{"compound": "SnAl₂Se", "space_group": "I4̄2d", "method": "DFT-LDA", "atomic volume [Å³ per atom]": 26.3}
{"compound": "Ca2AgGa", "space_group": "P4/mmm", "method": "HSE06 hybrid DFT", "atomic volume [Å³ per atom]": 25.4}